Simulation summary

Within r2SCAN with semicore states, a Zn atom (bonded to 4 O at 1.94 to 2.04 Å) (the 2nd highest in coupling of 3 such) in reduced-density amorphous InGaZnO4 (ρ = 5.53 g cm⁻³) (no defects, quench #1) (remark: such values missed their lab check; a learned potential made the glass) is found to have a C_Q(⁶⁷Zn) of 14.1 MHz.